Calculated properties

Task: estimate the ωB97X-D3(BJ) result for the first-order saddle point on the gas-phase ligand-exchange pathway from Rh(CH$_{2}$CHCH$_{2}$)$_{3}$ + BH$_{3}$ to RhH(CH$_{2}$CHCH$_{2}$)$_{2}$ + BH$_{2}$CH$_{2}$CHCH$_{2}$ (singlet pathway, elementary step 1 of 2).
Answer: d(Rh–C) for the bond broken by the reaction 2.15 Å, Mayer bond order of the Rh–C bond broken in the reaction 1.38, d(B–H) for the bond broken by the reaction 1.21 Å, Mayer bond order of the B–H bond broken in the reaction 0.93, distance between the Rh and H atoms that become bonded in the reaction 2.67 Å and MBO of the Rh–H bond that forms in the reaction 0.03

Task: estimate the ωB97X-D3(BJ) result for the vapor-phase exchange reaction of Rh(CH$_{2}$CHCH$_{2}$)(CO)$_{2}$ with SiH$_{3}$N(CH$_{3}$)$_{2}$ yielding Rh(N(CH$_{3}$)$_{2}$)(CO)$_{2}$ and SiH$_{3}$CH$_{2}$CHCH$_{2}$.
Answer: reacting Rh-C bond length in reactant 1 2.17 Å, Mayer's bond order for the reacting rhodium-carbon bond in the first-listed reactant 1.51, Hirshfeld charge of Rh in the first reactant 0.16 e, r(Si-N) for the reacting bond of reactant 2 1.72 Å, Mayer bond order of the reacting Si-N bond in the second reactant 1.11 and Hirshfeld charge of the silicon atom in the second reactant 0.34 e

Task: estimate the ωB97X-D3(BJ) result for the transition state of the gas-phase ligand exchange Rh(CH2CHCH2)3 + AlCl3 → Rh(CH2CHCH2)2Cl + Al(CH2CHCH2)Cl2 (singlet path, step 1 of 2).
Answer: d(Rh–C) for the bond broken by the reaction 2.29 Å, Mayer bond order of the Rh–C bond broken in the reaction 0.98, d(Al–Cl) for the bond broken by the reaction 2.15 Å, Mayer bond order of the Al–Cl bond broken in the reaction 1.00, distance between the Rh and Cl atoms that become bonded in the reaction 3.57 Å and MBO of the Rh–Cl bond that forms in the reaction 0.05

Q: What does ωB97X-D3(BJ) give for gaseous RhMeF⁺ (triplet, cation of: fluoro(methyl)rhodium)?
A: The distance between the rhodium and carbon atoms is 1.977 Å, the distance between the rhodium and fluorine atoms is 1.823 Å and the ∠C–Rh–F is 97 degrees.

Task: estimate the ωB97X-D3(BJ) result for gaseous RhMe2⁻ (singlet, anion of: dimethylrhodium).
Answer: distance between the central Rh atom and a coordinating C atom 1.980 Å and ∠C–Rh–C 107 degrees

Q: What does ωB97X-D3(BJ) give for the post-reactive complex for Rh(CH$_{2}$CHCH$_{2}$)$_{3}$ + Si$_{2}$H$_{6}$ → Rh(CH$_{2}$CHCH$_{2}$)$_{2}$(SiH$_{3}$) + SiH$_{3}$CH$_{2}$CHCH$_{2}$ (silylation, gas phase) (calculated as a singlet)?
A: The d(Rh–C) for the bond broken by the reaction is 2.22 Å, the Mayer bond order of the Rh–C bond broken in the reaction is 1.03, the breaking Si–Si bond length is 3.96 Å, the Mayer bond index of the scissile Si–Si bond is 0.00, the distance between the Rh and Si atoms that become bonded in the reaction is 2.33 Å and the MBO of the Rh–Si bond that forms in the reaction is 0.83.

Q: What does ωB97X-D3(BJ) give for the reactant complex of the gas-phase protolysis Rh(CH2CHCHCH2)Cp + HCOOH → Rh(CH2CHCHCH2)(HCOO) + CpH (singlet)?
A: The d(Rh–C) for the bond broken by the reaction is 2.20 Å, the Mayer bond order of the Rh–C bond broken in the reaction is 1.98, the d(H–O) for the bond broken by the reaction is 0.99 Å, the Mayer bond order of the H–O bond broken in the reaction is 0.89, the distance between the Rh and O atoms that become bonded in the reaction is 3.43 Å and the MBO of the Rh–O bond that forms in the reaction is 0.00.

Q: What does ωB97X-D3(BJ) give for the transition state of the gas-phase ligand exchange Rh(CH2CHCH2)(CO)2 + Al(CH3)3 → Rh(CH3)(CO)2 + Al(CH2CHCH2)(CH3)2 (singlet path, step 1 of 2)?
A: The d(Rh–C) for the bond broken by the reaction is 2.18 Å, the Mayer bond order of the Rh–C bond broken in the reaction is 1.28, the d(Al–C) for the bond broken by the reaction is 2.13 Å, the Mayer bond order of the Al–C bond broken in the reaction is 0.58, the distance between the Rh and C atoms that become bonded in the reaction is 2.30 Å and the MBO of the Rh–C bond that forms in the reaction is 0.52.

Task: estimate the ωB97X-D3(BJ) result for the transition state of the gas-phase protolysis Rh(CH2CHCH2)(CO)2 + N2H4 → Rh(NH2NH)(CO)2 + CH3CHCH2 (singlet path).
Answer: breaking Rh–C bond length 2.30 Å, MBO of the breaking Rh–C bond 0.62, breaking H–N bond length 1.43 Å, MBO of the breaking H–N bond 0.32, length of the forming Rh–N bond 2.05 Å and Rh–N Mayer bond order (forming bond) 0.61

Task: estimate the ωB97X-D3(BJ) result for the saddle point for the gas-phase Rh(CH$_{2}$CHCH$_{2}$)$_{3}$ + SiHCl$_{3}$ → Rh(CH$_{2}$CHCH$_{2}$)$_{2}$(SiCl$_{3}$) + CH$_{3}$CHCH$_{2}$ silylation reaction (via the spin-singlet route).
Answer: breaking Rh–C bond length 2.23 Å, MBO of the breaking Rh–C bond 0.70, breaking H–Si bond length 1.99 Å, MBO of the breaking H–Si bond 0.26, length of the forming Rh–Si bond 2.29 Å and Rh–Si Mayer bond order (forming bond) 0.82

Task: estimate the ωB97X-D3(BJ) result for the gas-phase formation of Rh(CH$_{2}$CHCH$_{2}$)$_{2}$(SiHCl$_{2}$) and CH$_{3}$CHCH$_{2}$ from Rh(CH$_{2}$CHCH$_{2}$)$_{3}$ and SiH$_{2}$Cl$_{2}$ by silylation.
Answer: reacting Rh-C bond length in reactant 1 2.13 Å, Mayer's bond order for the reacting rhodium-carbon bond in the first-listed reactant 1.77, Hirshfeld charge of Rh in the first reactant 0.39 e, r(H-Si) for the reacting bond of reactant 2 1.47 Å and Mayer bond order of the reacting H-Si bond in the second reactant 0.94

Q: What does ωB97X-D3(BJ) give for the homogeneous gas reaction in which RhCl3 and Al(CH3)3 swap ligands to yield Rh(CH3)Cl2 and Al(CH3)2Cl?
A: The new Rh–C bond length in the first product is 2.01 Å, the Mayer bond index for the Rh-C bond formed in the first product is 1.04, the Hirshfeld charge of Rh in the first product is 0.47 e, the length of the new aluminum–chlorine bond in the second reaction product is 2.11 Å, the MBO of the newly formed Al–Cl bond in product 2 is 1.14 and the q(Al) (Hirshfeld, second product) is 0.58 e.

Task: estimate the ωB97X-D3(BJ) result for the product complex of the gas-phase protolysis RhCp(CO)2 + HI → RhI(CO)2 + CpH (calculated as a singlet).
Answer: d(Rh–C) for the bond broken by the reaction 2.33 Å, Mayer bond order of the Rh–C bond broken in the reaction 0.73, d(H–I) for the bond broken by the reaction 5.28 Å, Mayer bond order of the H–I bond broken in the reaction 0.00, distance between the Rh and I atoms that become bonded in the reaction 2.62 Å and MBO of the Rh–I bond that forms in the reaction 0.76

Task: estimate the ωB97X-D3(BJ) result for the first-order saddle point on the gas-phase ligand-exchange pathway from Rh(CH$_{2}$CHCH$_{2}$)$_{3}$ + AlH(CH$_{3}$)$_{2}$ to RhH(CH$_{2}$CHCH$_{2}$)$_{2}$ + Al(CH$_{2}$CHCH$_{2}$)(CH$_{3}$)$_{2}$ (singlet pathway, elementary step 2 of 2).
Answer: d(Rh–C) for the bond broken by the reaction 2.89 Å, Mayer bond order of the Rh–C bond broken in the reaction 0.12, d(Al–H) for the bond broken by the reaction 1.96 Å, Mayer bond order of the Al–H bond broken in the reaction 0.20, distance between the Rh and H atoms that become bonded in the reaction 1.58 Å and MBO of the Rh–H bond that forms in the reaction 0.64

Task: estimate the ωB97X-D3(BJ) result for the reactant complex of the gas-phase ligand exchange Rh(cod)Cp + AlCl3 → Rh(cod)Cl + AlCpCl2 (singlet; cod: 1,5-cyclooctadiene).
Answer: d(Rh–C) for the bond broken by the reaction 2.21 Å, Mayer bond order of the Rh–C bond broken in the reaction 1.66, d(Al–Cl) for the bond broken by the reaction 2.11 Å, Mayer bond order of the Al–Cl bond broken in the reaction 1.14, distance between the Rh and Cl atoms that become bonded in the reaction 5.18 Å and MBO of the Rh–Cl bond that forms in the reaction 0.00